With r2SCAN shifted to the HSE06 gap, we obtain for AcPdRuO₆ (P3̄1c) a refractive index n (λ → ∞) of 2.48, a clamped-ion dielectric permittivity ε(∞) of 6.13, a refractive index at 589 nm of 2.71, a Δn (long-wavelength limit) of 0.164, a Δn(589 nm) of 0.169 and an energy at which direct absorption first reaches 1 per micrometre of 2.52 eV. Calculations on ordered W₀.₅Mo₀.₅O₂ (Cmmm) with r2SCAN+U shifted to the HSE06 gap yield a refractive index n (λ → ∞) of 2.68, a clamped-ion dielectric permittivity ε(∞) of 7.21, a refractive index at 589 nm of 2.83, a Δn (long-wavelength limit) of 0.555, a Δn(589 nm) of 0.555 and an energy at which direct absorption first reaches 1 per micrometre of 1.33 eV. With r2SCAN+rVV10 shifted to the HSE06 gap, we obtain for NaMnBi (P4/nmm) a refractive index n (λ → ∞) of 3.34, a clamped-ion dielectric permittivity ε(∞) of 11.2, a refractive index at 589 nm of 4.11, a Δn (long-wavelength limit) of 0.204, a Δn(589 nm) of 0.295 and an energy at which direct absorption first reaches 1 per micrometre of 1.16 eV. With r2SCAN+rVV10 shifted to the HSE06 gap, we obtain for Cs₃Na₂I₃Br₂ (I4/mmm) a refractive index n (λ → ∞) of 1.69, a clamped-ion dielectric permittivity ε(∞) of 2.86, a refractive index at 589 nm of 1.73, a Δn (long-wavelength limit) of 0.002, a Δn(589 nm) of 0.001 and an Abbe coefficient of 28.